* MnFe<sub>3</sub> in Cmmm: LDA average DOS within approximately ±0.2 eV of the Fermi level 1.209 states/eV per atom, average electron speed at the Fermi level 2.879 10⁵ m/s, spin polarisation in the vicinity of the Fermi level 37.07 %, largest single-site spin moment (m<sub>max</sub>) 2.094 μ_B
* Ti4Al2CN in P-3m1, (10-10) surface, 7.8 Å film: PBE average DOS within approximately ±0.2 eV of the Fermi level 0.721 states/eV per atom
* HfTiN<sub>2</sub>(110) surface in P4/mmm, 4.4 Å slab: PBE (remark: doubtful: the k-mesh, or the interpolation on it, may be too coarse) average DOS within approximately ±0.2 eV of the Fermi level 0.538 states/eV per atom
* ZrRuP (zirconium ruthenium phosphide) in Pnma, (001)-oriented surface, 7.3 Å slab: PBE average DOS within approximately ±0.2 eV of the Fermi level 0.860 states/eV per atom
* TaSiAs(100) surface in P4/nmm, 3.5 Å slab: LDA average DOS within approximately ±0.2 eV of the Fermi level 0.557 states/eV per atom
* Si<sub>2</sub>CGe(11-20) surface in P3m1, 3.4 Å slab: PBE average DOS within approximately ±0.2 eV of the Fermi level 0.123 states/eV per atom
* Ta<sub>2</sub>WMo in Immm: WC average DOS within approximately ±0.2 eV of the Fermi level 0.689 states/eV per atom, average electron speed at the Fermi level 6.045 10⁵ m/s
* TaNbC<sub>2</sub>(110) surface in P4/mmm, 6.7 Å slab: PBE+SOC (remark: doubtful) average DOS within approximately ±0.2 eV of the Fermi level 0.399 states/eV per atom
* AlB2-type zirconium diboride(11-20) surface, 4.7 Å slab: r2SCAN (remark: doubtful: the k-mesh, or the interpolation on it, may be too coarse) average DOS within approximately ±0.2 eV of the Fermi level 0.316 states/eV per atom
* WIrO<sub>4</sub>(100) surface in Cmmm, 6.6 Å slab: PBE average DOS within approximately ±0.2 eV of the Fermi level 0.552 states/eV per atom
* MnP-type WP in Pnma, (100) surface, 11.4 Å film: PBE average DOS within approximately ±0.2 eV of the Fermi level 0.486 states/eV per atom
* TiMoN<sub>2</sub>(11-20) surface in P-6m2, 8.6 Å slab: PBE average DOS within approximately ±0.2 eV of the Fermi level 0.541 states/eV per atom